Calculated properties

r2SCAN ΔSCF on r2SCAN+rVV10 geometries gives a C atom (bonded to O and W; one of 6 alike) of intact adsorbed W(CO)6 on hydroxylated monoclinic ZrO2(-111), with 4.5 bridging OH per nm² (coverage 0.75 per nm²) (remark: its lab check passed, but had no case like this; less sure, as electrons probably drifted into a level that the hole pulls down) a C 1s core ionization energy (relative to the vacuum level of the surface with no adsorbate, calibrated using one experimental peak) of 292.77 eV. r2SCAN-D4//ωB97X-D3(BJ) predicts that the gas-phase dissociative electron attachment e⁻ + ZrH(vinyl)3 → Zr(vinyl)3⁻ (rearranged) + H (remark: not checked against measurements; a ground state's spin is unsure) has a 0 K thermochemical limit for the reaction of 2.50 eV. optB88-vdW//rev-vdW-DF2 gives dissociation of adsorbed Si3H8 into SiH3SiHSiH3* and H* on Si-terminated Mo3Si(110) bearing 3.7 N(CH3)2 per nm² (simulation cell of 1.35 nm² in the surface plane) (remark: the same calculation in rev-vdW-DF2 missed its lab check on clean surfaces' barriers; the layer rearranges into a higher form than its reference, and a lower one may exist; the search may have missed a lower arrangement of the layer) an energy of the activated complex relative to the reactant in the gas phase of -1.31 eV and a transition-state destabilisation relative to the clean surface, both energies referenced to the gas (positive = less stable) of 0.15 eV. HSE06 ΔSCF on r2SCAN geometries predicts that an O atom (neighbours Zn at 1.91 Å (which has 4 O), Zn at 2.04 Å (5 O), In at 2.11 Å (5 O), In at 2.24 Å (6 O)) in amorphous In-Ga-Zn oxide (In:Ga:Zn = 3:1:1) (defect-free, quenched sample 8) (remark: not checked against measurements; a learned potential made the glass) has an O 1s chemical shift in binding energy, referenced to the average of all O sites in the defect-free film of -0.35 eV. binary-encounter-Bethe (BEB) theory on G0W0 levels//ωB97X-D3(BJ) predicts that gaseous VO2 (name: vanadium dioxide) (remark: not checked against measurements) has a total electron impact ionisation cross-section at 10 eV of 0.0365 Å², a total electron impact ionisation cross-section at 12 eV of 0.276 Å², a total electron impact ionisation cross-section at 15 eV of 1.26 Å², a total electron impact ionisation cross-section at 20 eV of 2.83 Å², a total electron impact ionisation cross-section at 30 eV of 4.85 Å² and a total electron impact ionisation cross-section at 50 eV of 6.70 Å². r2SCAN+rVV10 predicts that the band of the skeletal bend at CH bonded to two C and two Mo (mixed with the skeletal bend at C bonded to two C, Mo and N; the higher in wavenumber of 2 such; one mode per cell) at the reacting site after the step aniline → NHPh* + H* (aniline dissociates at a bond to H) on bare Mo(110) (1.1 nm² cell) (remark: such values missed their lab check in r2SCAN+rVV10; the product may have lower forms) has a harmonic frequency of 558 cm⁻¹. r²SCAN gives an In atom (bonded to 5 O; 3.38 Å from the defect) at an O vacancy (charge 0; the missing O was bonded to 3 In; nearest metals In at 1.9 Å, In at 2.0 Å, In at 2.3 Å, In at 2.5 Å and In at 3.4 Å) in amorphous In2O3 (remark: such values missed their lab check, which had only other elements; a learned potential made the glass; it may ionize in a larger cell; includes a lasting rearrangement of the glass) a ¹¹⁵In quadrupolar coupling constant C_Q of -206 MHz and a quadrupolar asymmetry parameter η_Q of 0.71. HSE06 predicts that the B-Si pair (B_Si–Si_Hf) in zircon-type hafnium orthosilicate (global-minimum configuration found for each charge state) (remark: not checked against measurements) has a formation energy change ΔE_form at the VBM for defect charge -1 and a -1.5% hydrostatic change in cell volume of -334 meV, a formation energy change ΔE_form at the VBM for defect charge -1 and a +1.5% hydrostatic change in cell volume of 278 meV, a strain-induced shift in formation energy under -2% in-plane biaxial strain on (001), q = -1, E_F = E_VBM of -980 meV, a strain-induced shift in formation energy under +2% in-plane biaxial strain on (001), q = -1, E_F = E_VBM of 616 meV, a ΔE_form (-1% strain, uniaxial stress ∥ [100], q = -1, E_F at VBM, most stable orientation) of -260 meV and a ΔE_form (+1% strain, uniaxial stress ∥ [100], q = -1, E_F at VBM, most stable orientation) of 101 meV. LDA gives polar o-Hf0.5Zr0.5O2 with 6.25% of the cations replaced by Sn (biaxially strained (+2%) (111) film, single Hf15Zr15Sn2O64 SQS, coherent polarization reversal, O-crossing path through Pbcm (cation planes traversed)) (remark: not checked against measurements) a ΔE_sw (switching barrier) of 169.7 meV per formula unit, an end-point energy difference of the switching path (final minus initial) at fixed dopant arrangement of 3.6 meV per formula unit and a switched charge density along c divided by two (P_s) of 71.9 μC cm⁻². HSE06 gives Ba on Pb's site in galena (PbS) in Fm-3m (with the pure elements as reservoirs) (remark: not checked against measurements) an E_form (E_F at midgap) of -3.33 eV, a thermodynamically stable charge state at E_F = E_VBM + E_g/2 of 0.00 e and a defect formation energy of the 0 charge state for E_F at the valence band edge of -3.33 eV. rev-vdW-DF2//r2SCAN+rVV10 gives a neutral P atom on C's site in bare diamond(001) surface, 2×1 reconstructed (1.01 nm² slab cell) (remark: r2SCAN+rVV10 missed its lab check; a carrier lies partly on the slab's underside; its electronic state is in doubt; the reference's carrier lies at the surface, so it depends on that one's depth) a segregation energy from the ninth to the third atomic layer (between the dimer rows), negative if favourable of -2.40 eV, a segregation energy from layer 9 to layer 4 (between dimer rows), negative if favorable of -1.64 eV, an energy of the atom in the fourth layer under a dimer row relative to the ninth layer of 0.06 eV and a ΔE_seg (L9 → L6), <0 favourable of -0.36 eV. detailed balance with unit sticking on RPBE//rev-vdW-DF2 gives AlCl3* on Al-terminated NiAl(100) (remark: the same calculation in rev-vdW-DF2 missed its lab check on binding energies) a log10 of the desorption rate constant in s⁻¹ at 200 °C of -2.9, a log10 of the desorption rate constant in s⁻¹ at 300 °C of 0.4 and a log10 of the desorption rate constant in s⁻¹ at 400 °C of 2.7. r2SCAN+rVV10 on rescaled r2SCAN geometries predicts that nitrogen trapped by the vanadium vacancy in vanadium aluminum carbide in No. 194 (3 Al and 2 V around the nitrogen atom) (remark: not checked against measurements) has an interstitial N–vacancy binding energy without zero-point correction (positive = attractive) of 0.12 eV and an energy released when the vacancy captures an interstitial N atom (positive if exothermic, with r²SCAN zero-point correction) of 0.12 eV. harmonic transition-state theory on rev-vdW-DF2 predicts that the reaction TiCpCl3* → Ti(cyclo[CCHCHCHCH])Cl3* + H* on Al-terminated Al3Ti(110) precovered with 17.1 H per nm² (1.4 nm² cell) (remark: this method missed its lab check on clean surfaces' barriers; the surface itself rearranges; the layer rearranges into a higher form than its reference, and a lower one may exist; the search may have missed a lower arrangement of the layer; any barrier to entering the layer is left out; may be too fast, as any rise to the separated fragments isn't counted) has a decadic logarithm of the reactive sticking coefficient at 300 °C in the absence of blocking by the layer of -5.0. all-electron r2SCAN ΔSCF on r2SCAN+rVV10 geometries predicts that a C atom (bonded to 3 H and C) of gaseous propene (free gas-phase molecule) has a C 1s core-level shift with respect to C bound to 4 H atoms in gaseous CH4 of 0.03 eV. LAK on r2SCAN geometries gives an O atom (bonded to 2 In and 2 Ga; 3.28 Å from the defect) at interstitial H (charge +1; as a hydroxyl; nearest metals In at 2.6 Å, In at 2.6 Å, In at 2.8 Å, Ga at 2.8 Å and Ga at 3.0 Å) in amorphous In-Ga oxide (In:Ga = 2:1) (remark: such values missed their lab check; a learned potential made the glass) a ¹⁷O C_Q of 1.38 MHz. PBEsol with a finer k-mesh on r2SCAN+rVV10 geometries gives an MFM capacitor at 0 V (ferroelectric: Pca21 Hf0.5Zr0.5O2 (111), both electrodes: Ir (111)) (6 cation planes thick, ordered alloy, fcc Ir strained to fit the film, abrupt single-domain model, polarization counted from cubic fluorite, polarized from bottom to top, with one O vacancy in the outermost layer at the bottom interface, one per 45 Å², neutral cell) (remark: not checked against measurements) an energy of vacancy formation (uncorrected, O2 reservoir at 0 K) of 2.73 eV. HSE06 predicts that the N-Si pair (N_O–Si_Zn) in zinc(II) oxide (global-minimum configuration found for each charge state) (remark: not checked against measurements) has a min eig(P_ij), elastic dipole tensor, q = +1, E_F − E_VBM = 0 (positive for expansion) of -3.4 eV, an intermediate principal double-force moment of the defect (elastic dipole, positive = expansive), charge +1, Fermi level at the top of the valence band of -3.0 eV and a P_max(q = +1, E_F = E_VBM), largest eigenvalue of the elastic dipole tensor (positive = expansion) of -2.9 eV. detailed balance with unit sticking on optB88-vdW//rev-vdW-DF2 gives AlI3 adsorbed on Al/Cu-terminated η2-CuAl(001) (axes b < c < a) (remark: the same calculation in rev-vdW-DF2 missed its lab check on binding energies) a log10 of the desorption rate constant in s⁻¹ at 200 °C of -9.8, a log10 of the desorption rate constant in s⁻¹ at 300 °C of -5.1 and a log10 of the desorption rate constant in s⁻¹ at 400 °C of -1.9. r²SCAN predicts that (Be, Ti)-codoped GaN in the rocksalt structure (12.5% and 12.5% of cation sites, respectively) (zero stress, one Ga36Be6Ti6N48 special quasirandom structure (SQS)) (remark: not checked against measurements) has a lattice parameter a of 4.222 Å. ωB97M-V/SMD//B3LYP-D4 gives the aqueous cleavage of the Si-O bond of Si(CH3)(OH)2-OH (a cluster model of a low-k organosilicate) by water (helped by H3PO4) (3 further explicit waters, etchant at 1 mol/L, associative path) (remark: this method missed its lab check; in ωB97M-V/SMD it lies below a neighboring minimum, so is no barrier from that side) a Gibbs free energy of the first transition state (Si-O bond formation and 2 H transfers) relative to the separated reactants at 25 °C of 75.6 kJ/mol. r2SCAN+rVV10 predicts that wurtzite Al0.75Sc0.25N with Mg on 8.33% of the cation sites and Ti on 8.33% of the cation sites (stress-free, one quasi-random Al28Sc12Ti4Mg4N48 cell, uniform polarization reversal through the layered hexagonal structure) (remark: not checked against measurements) has a ΔE_sw (switching barrier) of 55.7 meV per formula unit, an end-point energy difference of the switching path (final minus initial) at fixed dopant arrangement of 11.2 meV per formula unit and a switched charge density along c divided by two (P_s) of 108.4 μC cm⁻². G0W0@ωB97X-D3(BJ)//ωB97X-D3(BJ) predicts that gaseous Sb(SiMe3)Cl2 (name: dichloro(trimethylsilyl)antimony) (remark: not checked against measurements) has an ionization energy of occupied level 8, counted from the highest, degenerate levels grouped of 13.2 eV, an ionization energy of occupied level 9, counted from the highest, degenerate levels grouped of 14.0 eV, an ionization energy of occupied level 10, counted from the highest, degenerate levels grouped of 14.3 eV, an ionization energy of occupied level 11, counted from the highest, degenerate levels grouped of 14.8 eV, an ionization energy of occupied level 12, counted from the highest, degenerate levels grouped of 15.7 eV and an ionization energy of occupied level 13, counted from the highest, degenerate levels grouped of 17.9 eV. DLPNO-CCSD(T)/CBS//B3LYP-D4 plus ωB97M-V/SMD solvation with no outer waters predicts that the aqueous association reaction SnCl(H2O)3⁺ + Cl⁻ = SnCl2(H2O)⁰ + 2 H2O (remark: the same calculation in ωB97M-V/SMD missed its lab check; the method's mean absolute error on like measurements is 9.5 log units) has a log10 K_assoc at T = 25 °C of 12.3.